Computed values

Calculations on V_O near the interface of amorphous HfO₂ deposited on monolayer MoS₂ (3.0 Å into the amorphous HfO2 from interface 2, at a site bonded to 4 Hf) with HISS (remark: one site in one model; one charge is only metastable; a nearby site is lower; a lower state of another sort isn't counted; a lower structure may be missing; the same calculation in HSE06 missed its lab check) yield a (+2/+1) charge transition level above the VBM of monolayer MoS₂ of 2.84 eV. Calculations on a pair made of F incorporated on the C sublattice and Be incorporated on the Si sublattice (F_C–Be_Si) in 4H-carborundum (P6₃mc, hexagonal) (4H polytype, charge 0, spin 1/2, on the hexagonal site of Si and the quasi-cubic site of C, about C1 symmetry, nucleus: Si with 4 C at 1.84 to 1.91 Å, 3.12 Å from the atom with the most spin) with PBEsol on HSE06 geometries (remark: this charge is never the stable one; the isotropic part lacks core polarization) yield a ²⁹Si a_iso of -78.3 MHz and an A_dip(²⁹Si) (A∥ = A_iso + 2A_dip) of -1.22 MHz. With LAK on r2SCAN geometries, we obtain for an O atom (bonded to 1 Ga and 2 Zn; 3.22 Å from the defect) at an O vacancy holding one H (charge -1; as H on metal; the missing O was bonded to 1 Ga and 3 Zn; nearest metals Zn at 1.7 Å, Zn at 1.9 Å, Ga at 2.2 Å, Zn at 2.6 Å and Ga at 3.2 Å) in amorphous Ga-Zn-O with Ga:Zn = 1:1 (remark: such values missed their lab check; a learned potential made the glass; metals trap two of the electrons) a ¹⁷O quadrupole coupling constant (C_Q) of 4.80 MHz. With B3LYP-D4/C-PCM, we obtain for the second transition state (TS2) in the mechanism by which HBr cleaves the W–O bond of WO₂(OH)-OWO₂OH (a cluster representing WO₃) in water (3 further explicit waters, etchant at 1 mol/L, its parts already together, a path on which the metal first binds the new group; at this point: 2 H transfers) a W-O bond distance (bond to the leaving group) of 1.875 Å and an imaginary-mode frequency νi (magnitude) of 147 cm-1. Calculations on an I atom (bonded to 3 Mo of the surface) of reacted TiI4 (split into I3Ti (on Mo) and I (on Mo)) on uncovered (110) face of molybdenum (coverage 0.89 per nm²) with PBEsol ΔSCF on r2SCAN+rVV10 geometries (remark: not checked against measurements; other products may be lower) yield a core-level I 3d5/2 binding-energy shift (relative to I bonded to Ti in gaseous titanium tetraiodide, after adding the adsorbate-free surface's work function) of -1.22 eV. Calculations on the band of the antisymmetric deformation of CH3 bonded to N (mixed with the antisymmetric deformation of CH3 bonded to C; scissor of CH2 bonded to C and N; 7 modes per cell) at the reacting site after the step Hf(NEtMe)4 → Hf(NEtMe)3* + NEtMe* on bare Ge(100), with buckled dimers (p(2×2)) (1.3 nm² cell) with rev-vdW-DF2 (remark: the product may have lower forms) yield an intensity-weighted band center in the harmonic approximation of 1428 cm-1. With LAK on r2SCAN geometries, we obtain for an In atom (bonded to 6 O; 3.96 Å from the defect) at interstitial H (charge +1; as a hydroxyl; nearest metals Ga at 2.5 Å, Zn at 2.5 Å, Zn at 2.6 Å, In at 2.8 Å and Ga at 3.0 Å) in In-Ga-Zn oxide (amorphous, 1:2:1 metal atomic ratio) (remark: such values missed their lab check, which had only other elements; a learned potential made the glass) a ¹¹⁵In quadrupolar coupling constant C_Q of 182 MHz. With HSE06, we obtain for a pair made of W incorporated on the In sublattice and N incorporated on the O sublattice (W_In–N_O) in indium gallium zinc oxide (InGaZnO₄) (P2/m, monoclinic) (Ga and Zn ordered in rows, charge +1, spin 1/2, on the In site with 6 O at a mean 2.19 Å and the O site with 1 Ga and 3 In at a mean 2.15 Å, about Cs symmetry, nucleus: O with 1 Zn at 2.02 Å, 1 W at 2.05 Å and 2 In at 2.19 to 2.24 Å, 2.05 Å from the atom with the most spin, mean of 2 alike) (remark: sensitive to the k-mesh) an atomic p spin population ρp (PAW sphere) of 0.008 electrons.